Calculated properties

Formula  System  Theory  Remark  Smallest-magnitude principal value of the ¹⁴N hyperfine tensor [MHz]  Intermediate-magnitude principal value of the ¹⁴N hyperfine tensor [MHz]  Largest-magnitude principal value of the ¹⁴N hyperfine tensor [MHz]  Core-polarization correction to the ¹⁴N Fermi-contact hyperfine coupling [MHz]
AlN (aluminum nitride)  defect pair of substitutional Ti on the Al site and H at an interstitial site, charge +1, spin 1/2, about Cs symmetry, nucleus: N with 3 Al at 1.88 to 1.89 Å and 1 Ti at 2.07 Å, 2.07 Å from the atom with the most spin  HSE06  this charge is never the stable one  -0.19  -4.46  -4.73  -0.46